At the optB88-vdW//rev-vdW-DF2 level, cyclo[C(CH<sub>2</sub>CH<sub>3</sub>)(SiCl)CHCHCHCH] on Si-terminated IrSi(011) (axes b < a < c) (remark: the same calculation in rev-vdW-DF2 missed its lab check) shows a ΔE<sub>form</sub> (ref. CH<sub>4</sub>(g), SiH<sub>4</sub>(g), HCl(g), H<sub>2</sub>(g)) of 3.89 eV.

At the rev-vdW-DF2//r2SCAN+rVV10 level, the reaction Te (adatom) + Si (top layer) → Te (top layer) + Si (adatom) (an adatom's exchange into the top layer) on clean Si(001)-(2×1) under +3.0% biaxial strain (2.51 nm² simulation cell) (remark: not checked against measurements; a bare dimer is flat rather than buckled in some state; on this stretched face a flat dimer may be lower) shows an energy change of the reaction of 0.49 eV and a ΔE to the best-site product found of 0.46 eV.

According to HSE06 on r2SCAN geometries, an O atom (bonded to 1 In, 1 Ga and 1 Zn; 3.90 Å from the defect) at interstitial H (charge +1; as a hydroxyl; nearest metals Zn at 2.4 Å, Zn at 2.4 Å, In at 2.5 Å, Zn at 2.8 Å and In at 2.9 Å) in amorphous In-Ga-Zn oxide (In:Ga:Zn = 5:1:6) (remark: such values missed their lab check; a learned potential made the glass) has an electric quadrupole coupling constant C_Q of the O-17 nucleus of 4.44 MHz.

According to harmonic transition-state theory on RPBE//rev-vdW-DF2, SiBr<sub>4</sub>* → SiBr<sub>3</sub>* + Br* on Mo(111) (remark: it probably has a faster way to split; no saddle, as the path falls straight to the products; a reactant or product has no intact minimum; further bonds break past the saddle) has a log10 of the reverse reaction rate per site in s⁻¹ at unit coverages and 300 °C of 2.9.

At the HSE06 + transition-state theory with a kT/h prefactor level, O vacancy in the vicinity of the a-InGaZnO<sub>4</sub>/a-SiO<sub>2</sub> interface (1.3 Å into the amorphous SiO2 from interface 2, total charge +1, reaction: among the atoms of Si-H-Si, a step that breaks In-O, Zn-O, Zn-O, O-Si and Si-H and forms In-O, Zn-O, Si-Si and O-H) (remark: one path at one site in one model; a more direct path may be much lower; an end point may not be fully relaxed; more than one step, with one saddle converged; not checked against measurements) shows an order of magnitude, log10(k/s⁻¹), of the forward rate with zero-point vibrational energy correction at 125 °C of -27.7 and an order of magnitude, log10(k/s⁻¹), of the forward rate with zero-point vibrational energy correction at 400 °C of -10.9.

At the r2SCAN + T-matrix and Boltzmann transport level, Ti on Al's site in zinc-blende AlP (F-43m) (charge +1, no free-carrier scattering, 1e20 defects/cm³) (remark: this method missed its lab check on dopants that give free carriers; the defect's scattering is probably a little low) shows an average phonon-defect scattering rate at 1 THz of 0.16 ns⁻¹, an average phonon-defect scattering rate at 1.5 THz of 0.91 ns⁻¹, an average phonon-defect scattering rate at 2 THz of 3.4 ns⁻¹, an average phonon-defect scattering rate at 3 THz of 45 ns⁻¹, an average phonon-defect scattering rate at 4 THz of 96 ns⁻¹ and an average phonon-defect scattering rate at 6 THz of 65 ns⁻¹.

At the PBE0-D3(BJ) level, gaseous cyclo[C(CH2CH3)(SiI3)CHCHCHCH] shows a d<sub>max</sub>(Si-I) of 2.45 Å.

According to r2SCAN, an O atom (bonded to 3 Ga; 3.04 Å from the defect) at an O vacancy holding one H (charge -1; as H on metal; the missing O was bonded to 3 Ga; nearest metals Ga at 1.6 Å, Ga at 1.9 Å, Ga at 2.4 Å, Ga at 3.2 Å and Ga at 3.5 Å) in non-crystalline Ga<sub>2</sub>O<sub>3</sub> (remark: such values missed their lab check; a learned potential made the glass; metals trap two of the electrons, and in HSE06 such forms are almost never as stable as charge +1) has an electric quadrupole coupling constant C_Q of the O-17 nucleus of 5.40 MHz and an asymmetry η<sub>Q</sub> of the quadrupole coupling tensor of 0.74.